Simulation summary

We ran r²SCAN+rVV10 on β-Cs2CdI4 and found that its formation energy is -1.34 eV per atom.
When RbCaSbBr6 (P312) is calculated with r²SCAN+rVV10, the occupied Br 4p band centre relative to the VBM is -1.73 eV.
When Ni8P2S (C2/m) is calculated with DFT (r2SCAN), the DOS(E_F) is 0.55 per eV per atom.
When Sc4As2SeS (P2/m) is calculated with DFT (r2SCAN), the bare plasma frequency ω_pl is 4.61 eV, the root-mean-square Fermi velocity is 6.36 ×10⁵ m/s, the figure of merit ρ_0λ is 15.3 ×10⁻¹⁶ Ω m², the lowest Drude plasma frequency is 4.52 eV, the maximum plasma frequency is 4.69 eV and the resistivity × MFP along the best axis is 14.8 ×10⁻¹⁶ Ω m².